corundum V2O3 (R-3c), -1% biaxial strain in the (10-10) plane | PBEsol+SOC | average DOS within approximately ±0.2 eV of the Fermi level 0.328 states/eV per atom | maximum site-projected spin moment 1.004 μB | maximum absolute site-resolved orbital moment m_orb 0.011 μB [lab value: unstrained V2O3 (R-3c): ordered moment = 1.2 μB (for V)]
Ag₃KNa₂PSb (No. 160) | DFT (PBEsol) | compression modulus 31 GPa